Calculated properties

Within DFT (r2SCAN), Au1 Fe4 Zr1 in F-43m, cubic is found to have a lowest Γ-point phonon frequency excluding acoustic modes (imaginary reported as negative) of 116.3 cm^-1.

In1 Lu2 O6 Sn3 in C2/m, monoclinic (-1% biaxial strain in the (010) plane) was studied in DFT (r2SCAN), where its lowest Γ-point phonon frequency excluding acoustic modes (imaginary reported as negative) equals 48.07 cm^-1.

Within hybrid DFT (HSE06), Ba1 La1 P2 Pd2 in P-3m1, trigonal (at 6 GPa) is found to have a lowest Γ-point phonon frequency excluding acoustic modes (imaginary reported as negative) of 78.34 cm^-1.

Within PET-OMat-S (machine-learned potential), Ca2Ag6AlGa3 in P-6m2 is found to have a lowest Γ-point phonon frequency excluding acoustic modes (imaginary reported as negative) of 44.74 cm^-1.

Within hybrid DFT (HSE06), La1 Pt2 Y1 in Amm2, orthorhombic is found to have a lowest Γ-point phonon frequency excluding acoustic modes (imaginary reported as negative) of 66.87 cm^-1.

Within DFT (PBEsol), Be1 Cd1 S1 Se1 in Pmc2_1, orthorhombic is found to have a lowest Γ-point phonon frequency excluding acoustic modes (imaginary reported as negative) of 50.59 cm^-1, a relative permittivity εr (electronic contribution, averaged over directions) of 6.417 and a direction-averaged n(0) of 2.533.

F1 In1 Mo1 O4 in C2/m, monoclinic (-1.5% uniaxial strain along [001]) was studied in DFT (r2SCAN), where its lowest Γ-point phonon frequency excluding acoustic modes (imaginary reported as negative) equals 16.58 cm^-1, its relative permittivity εr (electronic contribution, averaged over directions) equals 2.932 and its direction-averaged n(0) equals 1.712.

beta-HgS in F-43m (+1% uniaxial strain along [001], other dimensions held) was studied in PBEsol+D3 (remark: doubtful: the differences between the cells may be largely numerical noise or rounding), where its lowest Γ-point phonon frequency excluding acoustic modes (imaginary reported as negative) equals 211.1 cm^-1.

Within hybrid DFT (HSE06), Mg6 S5 Se1 in P-3m1, trigonal is found to have a lowest Γ-point phonon frequency excluding acoustic modes (imaginary reported as negative) of 69.45 cm^-1.

Within DFT (r2SCAN), O2 Y1 in C2/m, monoclinic is found to have a lowest Γ-point phonon frequency excluding acoustic modes (imaginary reported as negative) of 137.8 cm^-1, an isotropic average of the lattice thermal conductivity tensor at 300 K of 17.51 W/m-K and a directionally averaged lattice thermal conductivity at 300 K without isotope scattering of 17.52 W/m-K.

Ag2 Br6 Cd1 Sn1 in R3, rhombohedral was studied in PET-MAD-S 1.6 (machine-learned potential), where its lowest Γ-point phonon frequency excluding acoustic modes (imaginary reported as negative) equals 31.11 cm^-1.

Ca1 Si2 Zn2 in I4/mmm, tetragonal was studied in PET-MAD-S 1.6 (machine-learned potential), where its lowest Γ-point phonon frequency excluding acoustic modes (imaginary reported as negative) equals -34.59 cm^-1.